{"formula": "subsurface interstitial F under the Si/Ti-terminated TiSi(210) surface", "case": "axes b < c < a, the most weakly bound atom of an adsorbed layer of 10.3 F atoms/nm² (10 per cell), with the others left on the surface, most stable site 2.15 to 4.3 Å deep", "xc": "BEEF-vdW on rescaled rev-vdW-DF2 geometries", "remark": "the same calculation in rev-vdW-DF2 missed its lab check on pure metals; reference state: metastable, as a structure with a displaced host atom lies lower", "energy referenced to fluorine adsorbed on the surface [eV]": 2.51}
{"formula": "interstitial fluorine beneath the stepped Rh(211) surface", "case": "the most weakly bound atom of an adsorbed layer of 5.6 F atoms/nm² (4 per cell), with the others left on the surface, most stable site 2.15 to 4.3 Å deep", "xc": "RPBE on rescaled rev-vdW-DF2 geometries", "remark": "the same calculation in rev-vdW-DF2 missed its lab check on pure metals", "energy referenced to fluorine adsorbed on the surface [eV]": 4.57}
{"formula": "interstitial fluorine impurity just beneath the (110) face of molybdenum", "case": "the most weakly bound atom of an adsorbed layer of 10.7 F atoms/nm² (6 per cell), with the others left on the surface, most stable site 2.15 to 4.3 Å deep", "xc": "RPBE on rescaled rev-vdW-DF2 geometries", "remark": "the same calculation in rev-vdW-DF2 missed its lab check on pure metals", "energy referenced to fluorine adsorbed on the surface [eV]": 4.55}
{"formula": "interstitial fluorine just below the Ni/Si-terminated (010) surface of NiSi", "case": "axes b < a < c, the most weakly bound atom of an adsorbed layer of 10.4 F atoms/nm² (6 per cell), with the others left on the surface, most stable site 2.15 to 4.3 Å deep", "xc": "RPBE on rescaled rev-vdW-DF2 geometries", "remark": "the same calculation in rev-vdW-DF2 missed its lab check on pure metals; a whole plane shifted sideways, so it may depend on the slab's size; metastable, as a structure with a displaced host atom lies lower; reference state: metastable, as a structure with a displaced host atom lies lower", "energy referenced to fluorine adsorbed on the surface [eV]": 3.68}
{"formula": "interstitial fluorine just below the Al/Ir-terminated (110) surface of IrAl", "case": "the most weakly bound atom of an adsorbed layer of 5.9 F atoms/nm² (3 per cell), with the others left on the surface, most stable site 2.15 to 4.3 Å deep", "xc": "r²SCAN+rVV10 on rescaled rev-vdW-DF2 geometries", "remark": "the same calculation in rev-vdW-DF2 missed its lab check on pure metals; a whole plane shifted sideways, so it may depend on the slab's size; metastable, as a structure with a displaced host atom lies over 1 eV lower", "energy referenced to fluorine adsorbed on the surface [eV]": 5.55}
{"formula": "interstitial F beneath the Ni-terminated (100) surface of δ-Ni₂Si", "case": "axes b < a < c, the most weakly bound atom of an adsorbed layer of 5.7 F atoms/nm² (3 per cell), with the others left on the surface, most stable site 2.15 to 4.3 Å deep", "xc": "rev-vdW-DF2", "remark": "this method missed its lab check on pure metals; metastable, as a structure with a displaced host atom lies over 1 eV lower", "energy referenced to fluorine adsorbed on the surface [eV]": 4.26}
{"formula": "interstitial fluorine just below the Co/Si-terminated (110) surface of CoSi₂", "case": "the most weakly bound atom of an adsorbed layer of 4.9 F atoms/nm² (4 per cell), with the others left on the surface, most stable site up to 2.15 Å deep", "xc": "BEEF-vdW on rescaled rev-vdW-DF2 geometries", "remark": "the same calculation in rev-vdW-DF2 missed its lab check on pure metals; metastable, as a structure with a displaced host atom lies over 1 eV lower", "energy referenced to fluorine adsorbed on the surface [eV]": 3.68}
{"formula": "F at a subsurface interstitial site of Si-terminated ZrSi₂(021)", "case": "axes c < a < b, the most weakly bound atom of an adsorbed layer of 9.8 F atoms/nm² (6 per cell), with the others left on the surface, most stable site 2.58 to 5.16 Å deep", "xc": "rev-vdW-DF2", "remark": "this method missed its lab check on pure metals", "energy referenced to fluorine adsorbed on the surface [eV]": 2.84}